potassium cadmium zinc sulfide (K2CdZn2S4) [C2/m]; r²SCAN; mean Bader charge (K): 0.83 e; mean Bader charge (Cd): 0.97 e; mean Bader charge (Zn): 0.92 e; mean Bader charge (S): -1.12 e
La3RhAg2In3 intermetallic [P-62m]; r²SCAN; absorption of a small sphere in water (400 to 700 nm): 18 μm²/μm³; absorption of a small sphere in water (700 to 1350 nm): 6.2 μm²/μm³
La2C2Se [C2/c]; r²SCAN; nearest neighbours (C–C): 1.31 Å; nearest neighbours (La–C): 2.48 Å; nearest neighbours (La–Se): 3.13 Å
Ho3Ni6Ga2 intermetallic [Im-3m]; r²SCAN; formation energy: -0.57 eV/atom
hafnium titanium antimonide (HfTi3Sb2) [I4mm]; r²SCAN; bulk modulus: 123 GPa
Y5Ge2Bi [I4/mcm]; r²SCAN; electrons outside the atoms per formula unit: 0.32
Hf2NiRh [P21/m]; r²SCAN; field gradient Vzz (Ni): 2.72 ×10²¹ V/m²; field gradient's asymmetry (Ni): 0.12; quadrupole coupling size (Ni): 10.6 MHz; highest NQR line (Ni): 5.34 MHz; field gradient Vzz (Rh): 7.63 ×10²¹ V/m²; field gradient's asymmetry (Rh): 0.19
potassium scandium zirconium sulfide (K2Sc2ZrS6) [C2/m]; r2SCAN+rVV10; formation energy: -2.01 eV/atom
TiRuRhZn intermetallic [P4mm]; r²SCAN; unscreened plasma energy of free electrons: 4.62 eV; least unscreened plasma energy over polarisations: 4.41 eV; lowest plasmon: 12.78 eV; sunlight absorbed by an opaque piece: 44 %; daylight through a 10 nm film: 17 %; width of hyperbolic range: 0.00 eV
Ba3ScTa2O9 [P-3m1]; r²SCAN; plasma frequency: 2.93 eV; rms Fermi velocity: 4.67 ×10⁵ m/s; resistivity times mean free path: 26.8 ×10⁻¹⁶ Ω m²; lowest plasma frequency: 2.88 eV; highest plasma frequency: 2.95 eV; resistivity times mean free path along best axis: 26.6 ×10⁻¹⁶ Ω m²
platinum copper germanide (Pt2Cu5Ge) [Pbam]; r²SCAN; width of hyperbolic range: 0.00 eV; mean interband ε2 from 800 to 2500 nm: 49
melilite-type Ca2ZnGe2O7; r²SCAN; field gradient Vzz (Ca): -3.23 ×10²¹ V/m²; field gradient's asymmetry (Ca): 0.42; quadrupole coupling size (Ca): 3.19 MHz; highest NQR line (Ca): 0.671 MHz; field gradient Vzz (Zn): -0.199 ×10²¹ V/m²; field gradient's asymmetry (Zn): 0.00
sodium actinium indium telluride (NaAc2InTe4) [P2/m]; r2SCAN+rVV10; energy above hull: 67 meV/atom; cohesive energy: 4.11 eV/atom; density: 6.03 g/cm³; formation energy with spin-orbit coupling: -1.418 eV/atom
Pd3AuBi intermetallic [P21/m]; r²SCAN; permittivity at 633 nm (ε1): -6.8; permittivity at 633 nm (ε2): 20
La4ScZn5 [P4/mmm]; r²SCAN; interband ε2 (3 eV): 8.0; interband ε2 (5 eV): 5.9
C9H14N3O10S3Sm [P-1]; r2SCAN+rVV10 shifted to the HSE06 gap; refractive index at 589 nm (at 34° from c): 1.66; refractive index at 589 nm (at 46° from a): 1.84; refractive index at 589 nm (at 47° from b): 1.93
ZrTi2Sb3 [Pmc21]; r²SCAN; magnetisation: 0.23 T; spin polarisation at Fermi level: -16 %
strontium platinum gallium germanide (SrPt2GaGe) [P4/nmm]; r²SCAN; states at the Fermi level per eV per atom of its element (Sr 4d): 0.48; states at the Fermi level per eV per atom of its element (Pt 5d): 0.37; states at the Fermi level per eV per atom of its element (Ga 4s): 0.050; states at the Fermi level per eV per atom of its element (Ga 4p): 0.63; states at the Fermi level per eV per atom of its element (Ge 4s): 0.075; states at the Fermi level per eV per atom of its element (Ge 4p): 0.47
PdSn(BO3)2 [P-1]; r²SCAN; hole mass (at 15° from b): 5.0 m_e; hole mass (at 18° from [1−10]): 10 m_e
lanthanum magnesium hafnium oxide (La2MgHfO6) [R-3]; r²SCAN; density: 7.33 g/cm³
Ba2In5Sn3 [Ibam]; r²SCAN; mean Bader basin volume (Ba): 30.9 Å³; mean Bader basin volume (In): 29.8 Å³; mean Bader basin volume (Sn): 34.6 Å³
MnN2O2 [P21/m]; r2SCAN+rVV10; gap slope with pressure: -12.2 meV/GPa; calculated gap slope with log volume: 0.09 eV; calculated least direct gap slope with log volume: 0.16 eV; log moment slope with log volume: 0.02; hydrostatic bulk modulus: 7.7 GPa
V2Co3Al [Cmmm]; r²SCAN; magnetisation: 0.66 T; spin polarisation at Fermi level: 97 %
tantalum gallium carbide (Ta3Ga2C) [P4132]; r²SCAN; mean Bader charge (Ta): 0.98 e; mean Bader charge (Ga): -0.49 e; mean Bader charge (C): -1.96 e